DFT results

| Crystal | Symmetry | Theory | Cohesion energy [eV per atom] | experiment |
|---|---|---|---|---|
| wurtzite magnesium monoxide | - | AFQMC | 5.088 | MgO (Fm-3m): cohesive energy = 1000 kJ/mol |
| cadmium carbodiimide | R-3m, #166 | AFQMC | 4.521 | - |
| CdI2-type silicon(IV) sulfide | - | AFQMC | 4.269 | SiS2 (Ibam): cohesive energy = 4.21 eV per atom (heats of formation) |